First-principles data

Within r²SCAN+rVV10, a shorted capacitor of wurtzite Al0.67Sc0.33N (0001) between Ti-ended TiN(111) electrodes (8 cation planes thick, ordered alloy with zigzag chains of the rarer cation, rock-salt TiN strained to fit the film, abrupt single-domain model, polarized from bottom to top, with one added N atom in the layer of cation plane 3 from the bottom, one per 55 Å², neutral cell) (remark: not checked against measurements; the electrode is strained by up to 5.6%) is found to have a formation energy of the added N (relative to N2 at 0 K, uncorrected) of 2.07 eV, a number of electrons that the defect gives the bottom electrode's own atoms (Bader) of -0.28, a number of electrons that the defect gives the top electrode's own atoms (Bader) of -0.04 and a Bader charge of the added N of -1.41 e.